{"compound": "gas-phase ion-pair formation e⁻ + SiI(OMe) → SiI⁺ + OCH3⁻ + e⁻", "method": "ωB97M-V//ωB97X-D3(BJ)", "remark": "not checked against measurements", "thermodynamic threshold energy at 0 K [eV]": 10.33}
{"compound": "process MnH(CO)(g) + e⁻ → Mn(CO)(g) + H⁺(g) + 2e⁻", "method": "B2GP-PLYP-D3(BJ)//ωB97X-D3(BJ)", "remark": "not checked against measurements; spin-contaminated; a ligand is only loosely held, with no true bond", "thermodynamic threshold energy at 0 K [eV]": 15.45}